Computed values

monoclinic NbS₈SnTi₂ (space group #5), freestanding sheet, 1-layer by rVV10 => formation energy -0.99 eV atom⁻¹
SrGeN2 (space group P21/c) by DFT-r2SCAN => formation energy -0.71 eV atom⁻¹
TiAu9 (space group C2/m) by PET-OMat-S (machine-learned potential) => formation energy -0.15 eV atom⁻¹
monoclinic Al₂As₃In₃NSb (space group #8) by PET-OMAD-S (machine-learned potential) => formation energy -0.24 eV atom⁻¹
orthorhombic ordered Mo₀.₅W₀.₅Se₃ (space group #38) by DFT (LDA) (remark: doubtful: it includes the strain energy of another functional's geometry) => formation energy 0.00 eV atom⁻¹
monoclinic Cd₄MgSeTe₄ (space group #8) by PET-MAD-S 1.6 (machine-learned potential) => formation energy -0.72 eV atom⁻¹
Sc3Ru3Ge2Si (space group P-62m) by r²SCAN+SOC (remark: doubtful: it includes the strain energy of another functional's geometry) => formation energy -0.97 eV atom⁻¹
monoclinic CuGa₅Pd₆ (space group #10) by DFT-r2SCAN => formation energy -0.54 eV atom⁻¹